La3YN4 (space group Pm-3m) | PET-OMat-S (machine-learned potential) (remark: doubtful: the cell and its end members may not have kept one structure) | energy of mixing from LaN and YN in the Fm-3m structure: 56.23 meV/atom
mercury zinc sulfide (HgZn2S3) (space group R3), neutral S monovacancy (VS) (site 1 of 4), 24-atom cell, from the pure elements | PET-OMat-S (machine-learned potential) | defect formation energy: 1.6 eV
potassium rhodium selenide (KRhSe2) (space group R3m), (11-20)-oriented surface, 5.7 Å film | DFT (PBEsol) | surface energy: 0.7 J/m²
intermetallic Ca2Ag5Zn2 (space group P4/mmm) | DFT (r2SCAN) | density of states within about 0.4 eV of the Fermi level: 0.367 states/eV per atom
BrHIY, neutral H monovacancy (VH) in a sheet, 36-atom cell, from the pure elements | DFT (r2SCAN) | defect formation energy: 1.1 eV
intermetallic FeCoPt2 (space group Cm) | SevenNet-l3i5 (machine-learned potential) | volume: 13 Å³ per atom
gold copper fluoride (AuCuF6) (space group P21/c), (010)-oriented surface, 5.5 Å film | TASK | calculated band gap: 0.5 eV
nickel vanadium fluoride (NiV2F12) (space group P-1), atomically thin sheet, 2 layers | HISS (remark: doubtful) | hole mass (harmonic mean over directions): 6.442 m_e
(100) intermetallic V4WRu surface (space group Cmmm), 8.4 Å film | optB88-vdW (remark: doubtful: it includes the strain energy of another functional's geometry) | surface energy: 3.0 J/m²
V5Sb4 (space group I4/m), (110) surface, 13.8 Å film | DFT (LDA) | density of states within about 0.2 eV of the Fermi level: 0.757 states/eV per atom
platinum aluminum germanide (Pt7AlGe2) (space group I4/mmm), Sb incorporated on the Ge sublattice (SbGe), 1 in 6 | r2SCAN-L | density of states within about 0.4 eV of the Fermi level: 0.402 states/eV per atom
CaF2-type uranium dinitride, C incorporated on the N sublattice (CN), 1 in 32 | SevenNet-l3i5 (machine-learned potential) | substitution energy: 3.1 eV